Computed values

crystal & case & method & quadrupole coupling eQVzz/h of ¹¹B [MHz] & field-gradient asymmetry η & net spin on the atom (in its Voronoi cell) [electrons] & net s spin on the atom (in its PAW sphere) [electrons] & net p spin on the atom (in its PAW sphere) [electrons] \\
\hline
h-boron nitride & substitutional aluminum on the boron site next to boron on the nitrogen site, at the measured lattice, charge +3, spin 1/2, about Cs symmetry, nucleus: B with 3 N at 1.56 to 1.57 Å and 1 Al at 2.13 Å, part of the defect and with the most spin & HSE06 hybrid DFT & -0.27 & 0.89 & 0.492 & 0.038 & 0.253 \\